DFT results

TaSnS4 (P2/m), sheet, 2 layers | PBE+D3(BJ) | N(E) within ~0.2 eV of E$_F$ 0.405 states/eV per atom
TiSi (Cmmm), (010) surface, 10.3 Å film | GGA-PBEsol | N(E) within ~0.2 eV of E$_F$ 0.716 states/eV per atom
(100)-oriented orthorhombic hafnium disilicide surface (No. 70), t$_{film}$ = 3.8 Å | GGA-PBE | N(E) within ~0.2 eV of E$_F$ 0.514 states/eV per atom
(10-10)-oriented trigonal HfN$_3$Zr$_2$ surface (No. 164), t$_{film}$ = 11.1 Å | r2SCAN+rVV10 | N(E) within ~0.2 eV of E$_F$ 0.356 states/eV per atom